DFT results

Crystal	Space group	System	Functional	Remark	Result
bixbyite yttria	-	N on the O site (NO), spin magnetic moments of 1 and 2 μB in charge states +4 and +3, respectively, metastable in charge state +3	r²SCAN	it has rearranged away from the named sites; one charge is never the lowest (negative U); a lower electronic state was found; such barriers missed their lab check, and real ones can be far lower	Marcus barrier height for electron trapping at the defect with charge +4 0.62 eV
zinc-blende SiGe	-	P-vacancy pair (PSi–VSi), chemically ordered alloy, total spin moment of 0 μ_B in the +1 charge state and 1 μ_B in the 0 charge state	HISS	the same atoms are lower as another defect; the spin is unsure; a lower electronic state was found; the carrier changes its orbital on the way; such barriers missed their lab check, and real ones can be far lower	Marcus barrier height for electron trapping at the defect with charge +1 1.20 eV; Marcus barrier height for hole trapping at the defect with charge 0 0.00 eV
HfZrO4	Pc	Si on Hf's site, net spin 0 μB at charge 0 and 1 μB at charge -1, in a metastable form at charge 0	DD-r2SCAN	other motions may carry the capture; the host also self-traps holes; from an extrapolated curve; such barriers missed their lab check, and real ones can be far lower	Marcus barrier height for hole trapping at the defect with charge -1 1.17 eV
diamond-cubic Ge	Fd-3m	S on Ge's site next to Sn on Ge's site, net spin 0 μB at charge +2 and 1 μB at charge +1	r²SCAN	depends on the cell's size; such barriers missed their lab check, and real ones can be far lower	Marcus barrier height for electron trapping at the defect with charge +2 1.21 eV; classical hole-capture energy barrier from the crossing of the configuration-coordinate curves, initial charge +1 0.02 eV; Marcus barrier height for hole trapping at the defect with charge +1 0.02 eV